Computed values

Task: estimate the DFT-HSE06 result for Ti<sub>4</sub>CuSi<sub>4</sub> (space group C2/m, #12).
Answer: calculated band gap 0.00 eV

Task: estimate the TM result for CdSn4Se5 (space group I4/m) (remark: doubtful: the gap is so narrow that the bands may be crossed or inverted).
Answer: calculated band gap 0.12 eV

Q: What does HSE06+D3(BJ) give for monoclinic VTe<sub>2</sub> (space group C2/m, #12)?
A: The calculated band gap is 0.00 eV.

Task: estimate the HSE06+D3 result for a nanosheet of Sb2OSSe (space group C2/m, monoclinic) (2 layers).
Answer: calculated band gap 2.18 eV